Calculated properties

intermediate in the aqueous oxidation of the Si-H bond of Si(GeH3)3-H (a cluster model of SiGe) by H2O2 with NH3, 3 further explicit waters, etchant at 1 mol/L, its parts already together, multistep oxidation; at this point: adduct | ωB97M-V/SMD//B3LYP-D4 | Wiberg bond index (WBI) for the Si-H bond to the departing group: 0.90 | intrinsic atomic orbital (IAO) charge on the Si center: 0.46 e | charge of the departing H atom in the intrinsic atomic orbital basis: -0.15 e | Si-O Wiberg bond order (new bond): 0.37
the first transition state in the aqueous cleavage of the Si-H bond of Si(SiH3)F2-H (a cluster model of silicon) by water (helped by NH3), 3 further explicit waters, etchant at 1 mol/L, associative path; at this point: Si-O forms and 2 H transfers | ωB97M-V/SMD//B3LYP-D4 | Wiberg bond index (WBI) for the Si-H bond to the departing group: 0.86 | intrinsic atomic orbital (IAO) charge on the Si center: 1.31 e | charge of the departing H atom in the intrinsic atomic orbital basis: -0.21 e | Si-O WBO (bond being formed): 0.40
first intermediate in the aqueous cleavage of the Si-H bond of SiF3-H by water (helped by NH3), 3 further explicit waters, etchant at 1 mol/L, associative path; at this point: adduct | ωB97M-V/SMD//B3LYP-D4 | Wiberg bond index (WBI) for the Si-H bond to the departing group: 0.83 | intrinsic atomic orbital (IAO) charge on the Si center: 1.75 e | charge of the departing H atom in the intrinsic atomic orbital basis: -0.24 e | Si-O Wiberg bond order (new bond): 0.70
fourth transition state in the aqueous cleavage of the Si-H bond of SiF3-H by HF2⁻ with NH4⁺, 3 further explicit waters, etchant at 1 mol/L, its parts already together, associative path; at this point: Si-F forms and H transfer | ωB97M-V/SMD//B3LYP-D4 | Wiberg bond index (WBI) for the Si-H bond to the departing group: 0.81 | intrinsic atomic orbital (IAO) charge on the Si center: 1.78 e | charge of the departing H atom in the intrinsic atomic orbital basis: -0.28 e | Si-F WBO (bond being formed): 0.15
intermediate in the aqueous cleavage of the Si-H bond of Si(SiH3)3-H (a cluster model of silicon) by OH⁻, 4 further explicit waters, etchant at 1 mol/L, associative path; at this point: adduct | ωB97M-V/SMD//B3LYP-D4 | Wiberg bond index (WBI) for the Si-H bond to the departing group: 0.68 | intrinsic atomic orbital (IAO) charge on the Si center: 0.26 e | charge of the departing H atom in the intrinsic atomic orbital basis: -0.29 e | Si-O Wiberg bond order (new bond): 0.35